DFT results

HZO (Pc, No. 7), Ta_Hf–C_O pair, polar orthorhombic phase, Hf and Zr in alternate (001) planes, charge 0, spin 1/2, on the O site with 2 Hf and 1 Zr at a mean 2.11 Å, about C1 symmetry, nucleus: Zr with 6 O at 2.04 to 2.30 Å and 1 C at 2.26 Å, 2.26 Å from the atom with the most spin / DD-PBE0 on HSE06 geometries (remark: hardly checked against measurements for such a metal; this charge is never the stable one; the isotropic part lacks core polarization) / axial ⁹¹Zr hyperfine coupling b (A∥ = a + 2b) -1.38 MHz
monoclinic zirconium dioxide (P2₁/c, No. 14), N_O–Cl_O pair, charge +3, spin 1/2, on the O site with 3 Zr at a mean 2.09 Å and the O site with 3 Zr at a mean 2.09 Å, about C1 symmetry, nucleus: Zr with 6 O at 2.07 to 2.34 Å and 1 N at 2.26 Å, 2.26 Å from the atom with the most spin / PBEsol on HSE06 geometries (remark: the isotropic part lacks core polarization) / axial ⁹¹Zr hyperfine coupling b (A∥ = a + 2b) -0.86 MHz